Computed values

Crystal; Symmetry; System; Theory; Remark; Result
CH₃OH on the (10-15) surface of ruthenium precovered with 8.9 CO species per nm²; -; 1.35 nm² cell; rev-vdW-DF2; the search may have missed a lower arrangement of the layer; "net Bader charge on the adsorbate 0.16 e; work function change on adsorption -0.62 eV; highest harmonic wavenumber of the adsorbate 3295 cm-1"
AlN₂Ti; I4₁/amd; Heᵢ migration; RPBE on rescaled r²SCAN geometries; not checked against measurements; "migration barrier for diffusion along [001] (without zero-point energy) 0.23 eV; migration barrier for diffusion along [001] (with zero-point energy from r2SCAN) 0.19 eV"
cristobalite-like GeSe₂; I-42d; Li on the Ge site (LiGe); hybrid DFT (HSE06); the host's gap may be too narrow; "transition level above valence band (+3/+1) 0.33 eV; transition level below conduction band (+3/+1) 2.12 eV"
the gas-phase silylation GaF3 + SiHCl3 → Ga(SiCl3)F2 + HF; -; -; ωB97X-D3(BJ); -; "activation entropy at 298 K and 1 bar (from separated reactants, singlet path) -149.4 J/(mol K); zero-point contribution to the activation enthalpy (from separated reactants, singlet path) -6.1 kJ/mol"
Zn2SnO4 (P4122) with Sb on 12.5% of the Sn sites (1.5×10²¹ cm⁻³); -; periodic array of neutral dopants, at the undoped r2SCAN lattice, no spin-orbit coupling; HSE06 on r²SCAN geometries; "not checked against measurements; the Fermi level is uncertain"; Fermi level above the conduction band edge 1.408 eV
interstitial O near the interface of amorphous HfO2 on monolayer WSe2; -; 0.1 Å into the monolayer WSe2 from interface 1, bonded to 1 Hf + 1 Se at charge 0, bonded to 3 Hf at charge -2; TASK; "one site in one model; shallow levels aren't counted; the defect moves or rebonds away from this site; its depth differs with its charge"; stable charge across the gap of monolayer WSe2 -2 e
otherwise clean GaAs(111)A-2×2; -; reaction C2H5* + H* → C2H6(g) (recombinative desorption) at two bonded surface atoms (Ga-C2H5 and As-H), 1.66 nm² cell; r²SCAN+rVV10; -; "zero-point correction to the activation barrier -0.07 eV; zero-point correction to the reaction energy (to the separated products) 0.07 eV"
Ti-doped Si (Fd-3m, 7.7×10²⁰ cm⁻³, 1.56 at.% substitutional Ti); -; periodic array of neutral dopants, at the undoped r2SCAN lattice, no spin-orbit coupling; TASK on r²SCAN geometries; not checked against measurements; "shift of the valence band edge on doping (aligned at the host's cores) -0.108 eV; spectral weight kept by the valence band edge 91 %; share of the valence band edge on Ti 12 %; shift of the conduction band edge on doping (aligned at the host's cores) -0.130 eV; spectral weight kept by the conduction band edge 57 %; share of the conduction band edge on Ti 51 %"
surface reaction cyclo[CH(CH₃)CH₂N(CH₃)₂SiHO](ads) → cyclo[CH(CH₃)CH₂N(CH₃)₂SiO](ads) + H(ads) on Ni(111); -; -; r²SCAN+rVV10//rev-vdW-DF2; not checked against measurements; reaction energy (each species adsorbed separately) -0.26 eV
diffusion of the Al self-interstitial along the coincidence interface of Al3Sc(111) with N-terminated wurtzite AlN(000-1); -; matched at 4:13 surface cells, rotated by 13.9°, AlN strained by 3.2% and 3.2%; RPBE; "the same calculation in r2SCAN missed its lab check; an idealized interface"; segregation energy from the same defect in bulk Al3Sc (negative if bound) -2.67 eV
non-crystalline In-Ga oxide of metal composition In:Ga = 2:1; -; "In atom (bonded to 5 O and 1 H; to 6 O without the defect; 2.00 Å from the defect) at interstitial H (charge -1; as H on metal; nearest metals In at 2.0 Å, In at 2.0 Å, Ga at 3.0 Å, Ga at 3.2 Å and In at 3.5 Å)"; HSE06 on r²SCAN geometries; "such values missed their lab check, which had only other elements; a learned potential made the glass; usually not the lowest form at this charge; includes a lasting rearrangement of the glass"; quadrupole coupling C_Q of ¹¹⁵In 215 MHz
sinoite (N₂OSi₂); -; Sc on the Si site (ScSi), charge 0, spin 1/2, about C1 symmetry, nucleus: Si with 1 O at 1.61 Å and 3 N at 1.71 to 1.75 Å, 1.75 Å from the atom with the most spin; DD-PBE0 on HSE06 geometries; -; net spin on the atom (in its Voronoi cell) -0.003 electrons
unsupported 6-cation-layer slab model of the rutile (P42/mnm) TiO₂ (110) surface; -; 2×1 cell, bare, doped with 2 Ga for Ti and 1 O vacancy per 38 Å² cell, dopants in the middle layers; one-shot HSE06 on r²SCAN+rVV10 orbitals and geometries; not checked against measurements; solution energy (taking up β-Ga2O3 and giving off rutile TiO2) 0.876 eV per Ga
amorphous multicomponent oxide with In, Ga and Zn cations in a mole ratio of 3:2:1; -; "In atom (bonded to 5 O; to 4 O without the defect; 3.13 Å from the defect) at an O vacancy with one H 2.8 Å away (charge -1; as H on metal; the missing O was bonded to 4 In; the metals nearest to the vacant site are In at 1.7 Å, In at 2.0 Å, In at 2.2 Å, In at 2.4 Å and Ga at 3.4 Å)"; DFT (r2SCAN); "such values missed their lab check, which had only other elements; a learned potential made the glass; it may ionize in a larger cell; metals trap two of the electrons, and in HSE06 such forms are almost never as stable as charge +1"; "quadrupole coupling C_Q of ¹¹⁵In -354 MHz; field-gradient asymmetry η 0.38"
reaction Ni(tmeda)Cl2* → Ni(tmeda)Cl* + Cl* on Al/Ni-terminated NiAl(110) precovered with 3.0 CH3CH(CH2)CH3 per nm²; -; 1.64 nm² cell, tmeda: tetramethylethylenediamine; harmonic transition-state theory on RPBE//rev-vdW-DF2; "the barrier may be far too high, as the path may not begin at the reactant's lowest pose; may be too fast, as any rise to the separated fragments isn't counted; may be bound too weakly, as this method favours another spin; the reactant is unbound in this method, so this means little"; "log10 of the forward rate constant in s⁻¹ (200 °C) -5.8; log10 of the forward rate constant in s⁻¹ (300 °C) -2.6; log10 of the forward rate constant in s⁻¹ (400 °C) -0.4"
Co/Mg(0001) (single adatom, B step, triangular microfacet); -; -; transition-state theory on PBEsol with r²SCAN+rVV10's prefactor; "the same calculation in r2SCAN+rVV10 missed its lab check on barriers; the adatom is metastable, as it's lower once it enters or rearranges the surface"; "rate per path of hopping along the step's foot (25 °C) 2.1e+07 s⁻¹; rate per path of hopping along the step's foot (100 °C) 2e+08 s⁻¹; rate per path of hopping along the step's foot (250 °C) 2.7e+09 s⁻¹; rate per path of hopping along the step's foot (400 °C) 1.1e+10 s⁻¹"
diffusion of the Si self-interstitial along the coincidence interface of tetragonal MoSi2(110) with Ti-terminated TiN(111); -; matched at 4:9 surface cells, rotated by 0.1°, TiN strained by 0.9% and 0.6%; DFT (r2SCAN); "this method missed its lab check; an idealized interface; may depend on the cell's width"; migration barrier in the easiest direction minus the bulk's, plus the segregation energy -0.96 eV
water-induced Sc–N bond scission in aqueous Sc(OH)F(H₂O)-NHSc(OH)₂(H₂O) (a molecular model of ScN); -; 3 further explicit waters, in pure water, hydrolysis; LC-ωPBE-D3(BJ)/SMD//B3LYP-D4; "this method missed its lab check; the metal has fewer neighbors than in many solids, so may react far more easily than its film; the metal may hold too few waters; ωB97M-V's barriers on metals are below measured ones; forms with a further bridge, which can be much lower, were left out"; "Gibbs energy barrier at 25 °C (largest rise from the reactants or any minimum reached first) 56.4 kJ/mol; log10 of the Eyring rate per bond in s⁻¹ (25 °C, in pure water) 2.9"
yttrium aluminum garnet (Al₅O₁₂Y₃); -; Ba on the Al site (BaAl), on the 24d site with 4 O neighbours at a mean 1.77 Å, with the pure elements as reservoirs; hybrid DFT (HSE06); "a lower state may be missing; not checked against measurements"; "formation energy with Fermi level in mid gap 6.43 eV; most stable charge with Fermi level in mid gap -1 e; formation energy with Fermi level at valence band top (charge -1) 9.58 eV"
Au(111) (clean surface); -; ordered monolayer of the phosphonic acid C11H25O4P (R-PO(OH)2 → RPO3H* + ½ H2, R = 11-hydroxyundecyl), 4.58 molecules per nm², 1 per cell; optB88-vdW on rev-vdW-DF2 geometries; "not checked against measurements; noisy by about 0.05 eV; without the herringbone reconstruction"; work function of the uncoated surface 5.46 eV
wurtzite AlN; -; Ir on the Al site (IrAl), charge -1, 3 unpaired electrons; hybrid DFT (HSE06); -; "on-site force constant of Ir (softest direction) 9.6 eV/Å²; on-site force constant of Ir (intermediate direction) 9.6 eV/Å²; on-site force constant of Ir (stiffest direction) 11.8 eV/Å²"
Sn/Ag(111) (single adatom, B step, triangular microfacet); -; -; transition-state theory on PBEsol with r²SCAN+rVV10's prefactor; "the same calculation in r2SCAN+rVV10 missed its lab check on barriers; the adatom is metastable, as it's lower once it enters or rearranges the surface; the prefactor is assumed, and may be tenfold off; only a scale, as the barrier is under 3 kT"; "rate per path of descending the step by exchange (25 °C) 9.8e+11 s⁻¹; rate per path of descending the step by exchange (100 °C) 1e+12 s⁻¹; rate per path of descending the step by exchange (250 °C) 1.1e+12 s⁻¹; rate per path of descending the step by exchange (400 °C) 1.1e+12 s⁻¹"
non-crystalline Ga-Zn oxide of metal composition Ga:Zn = 1:2; -; "Zn atom (neighbours O at 1.81, 1.84 and 2.04 Å; nearest metal Zn at 2.79 Å; 2.12 Å from the defect) at an O vacancy (charge +2; the missing O was bonded to 1 Ga and 3 Zn; nearest metals Zn at 2.1 Å, Zn at 2.3 Å, Zn at 2.5 Å, Ga at 3.1 Å and Zn at 3.3 Å)"; LAK ΔSCF on r²SCAN geometries; "not checked against measurements; a learned potential made the glass; includes a lasting rearrangement of the glass; without the cell's charged background, about 0.2 eV higher per unit of positive charge"; core-level Zn 2p binding-energy shift (relative to its element's mean in the defect-free film) 0.74 eV
C11b WSi₂ with Ru substituted on W sites at the (112)[1-10] symmetric tilt grain boundary; -; one solute atom per 0.82 nm²; DFT (r2SCAN); not checked against measurements; free-surface segregation energy from a substitutional site in bulk WSi2 (negative if bound) (solute at its most stable site on either fracture surface) -1.45 eV